[RPBE] ScRh₆P₄ (space group P6̄), (202̄1)-oriented surface: DFT-RPBE CO dissociation barrier relative to the adsorbed molecule = 2.36 eV, Ea(CO(g) dissociative adsorption, RPBE) = 0.53 eV, dissociative chemisorption energy of CO with fragments on neighbouring sites at the RPBE level = 0.14 eV, ETS for CO dissociation in RPBE = 0.53 eV, RPBE molecular adsorption energy of CO = -1.83 eV